Compound  Case  Theory  Remark  W 4f7/2 binding energy (referenced to the Fermi level, calibrated to one measured line) [eV]  W 4f7/2 BE shift from the substrate signal [eV]
uncovered (110) face of tungsten  surface W atom (bonded to 10 W, and to 2 C of the adsorbate; 0.1 Å above the adsorbate-free surface's top heavy atom; one of 2 alike) beside the adsorbed product of the step RuCp2 → Ru(C5H5)* + C5H5*, θ = 0.88 nm⁻²  PBEsol ΔSCF on r²SCAN+rVV10 geometries  its lab check passed, but had no case like this; the product may have lower forms  31.29  -0.10